Computed values

Calculations on CaNi5 (space group P6/mmm) with DFT-r2SCAN yield a rigidity modulus of 72 GPa and a Young's modulus of 184 GPa.
With r2SCAN+rVV10, we obtain for Gd2WO6 (space group P212121) a rigidity modulus of 62 GPa and a Young's modulus of 163 GPa.